Compound & Symmetry & Method & Incompressibility [GPa] \\
\hline
SnSiO4 & Cmmm & DFT-PBEsol & 241 \\